Simulation summary

N substituting for Ge in GeSi11 in P3m1 (1 in 4) was studied in LDA, where its substitution energy equals 0.60 eV.

A B-on-C substitution in triclinic Si$_7$C in P$\bar{1}$ (1 out of 4) was studied in PBEsol (remark: doubtful: it relaxed to a cell whose proportions differ from the given one's by over 8%), where its density of states within about 0.4 eV of the Fermi level equals 0.117 states/eV per atom.

Within r2SCAN, monoclinic TiW in P2$_1$/m is found to have a density of states within about 0.4 eV of the Fermi level of 1.128 states/eV per atom.

Within PBE, a Te-on-I substitution in a sheet of HfNI (hafnium nitride iodide) (1 out of 8) (remark: doubtful) is found to have a work function of 4.87 eV.

Li2In2SeS3 in C2 was studied in PBEsol+D3(BJ), where its calculated widest gap near the Fermi level equals 1.930 eV and its calculated gap between filled and empty levels equals 1.930 eV.

Within PBE, the (100) surface of lautite (CuAsS) in Pnma (22.9 Å film) is found to have a mean distance to the nearest neighbour of 2.282 Å, a distance between the film's outermost nuclei of 21.07 Å and a shortest distance between two atoms of 2.222 Å.

Within PBE, the (0 0 1) surface of monoclinic Mo$_2$CoS$_4$ in C2/m (16.1 Å thick film) is found to have a mean distance to the nearest neighbour of 2.282 Å, a distance between the film's outermost nuclei of 15.27 Å and a shortest distance between two atoms of 2.158 Å.

The (001) surface of rock-salt KCl in Fm-3m (9.4 Å film) was studied in PET-OMAD-S (machine-learned potential), where its surface energy equals 0.13 J/m². Experiment gives the (001) surface of KCl (Fm-3m) a surface energy of 0.11 J/m² ((001) face, extrapolated to 0 K, cleavage or contact angle).

Within PBE0@PBE, the (010) surface of SrSnS3 in Pnma (5.8 Å film) is found to have a calculated smallest direct gap of 3.341 eV.

Within LDA, the (1 1 0) surface of tetragonal Sc$_4$AlN$_5$ in I4/mmm (8.9 Å thick film) (remark: doubtful: it includes the strain energy of another functional's geometry) is found to have a surface energy of 1.50 J/m².

The (1 1 0) surface of zinc-blende indium monophosphide in F$\bar{4}$3m (16.7 Å thick film) was studied in HSE06@PBE, where its calculated smallest direct gap equals 1.655 eV. In the lab, InP (F-43m) shows a band gap of 1.3 eV (p-type).

The (0 0 1) surface of fcc gold (4.1 Å thick film) was studied in optB88-vdW, where its density of states within about 0.2 eV of the Fermi level equals 0.387 states/eV per atom.

Within PET-OMat-S (machine-learned potential), rhombohedral CdHgSSe in R3m is found to have a formation energy of -0.38 eV per atom.

tetragonal SrCu$_2$B$_2$O$_6$ in I4/mcm was studied in PBE (remark: not the ground state), where its formation energy equals -1.91 eV per atom.

A neutral Mo-on-W antisite in trigonal W$_2$Mo in P$\bar{3}$m1 (27 atoms per supercell) was studied in PBEsol, where its mean outward shift of the defect site's first shell of neighbours equals -0.002 Å and its largest shift of a host atom equals 0.003 Å.

Within r²SCAN+D4, the (1 1 0) surface of chalcopyrite silver gallium disulfide (6.1 Å thick film) is found to have a calculated smallest direct gap of 2.373 eV. In the lab, bulk AgGaS2 (I-42d) shows a band gap of 2.62 eV (298 K).